Compound	Case	Theory	Remark	Result
reaction Ru(chd)(CO)3* → Ru(chd)(CO)2* + CO* on Al-terminated RuAl(100) precovered with 16.1 H per nm²	1.61 nm² cell, chd: 1,3-cyclohexadiene	rev-vdW-DF2	the saddle has no imaginary mode on a rigid slab; the saddle is mainly another motion than the bond's breaking	Ru-C distance in the transition state (breaking bond) 3.35 Å; net Bader charge on the adsorbate in the transition state -2.95 e; zero-point correction to the forward barrier -0.05 eV
the reaction RuO(cymene)* → RuO* + cymene* on Ru(10-11)	cymene: p-cymene	rev-vdW-DF2	the barrier may be far too high, as the path may not begin at the reactant's lowest pose	Ru-C distance in the transition state (breaking bond) 2.57 Å; magnitude of the transition state's imaginary frequency (rigid slab) 73 cm-1; net Bader charge on the adsorbate in the transition state -0.80 e; zero-point correction to the forward barrier -0.01 eV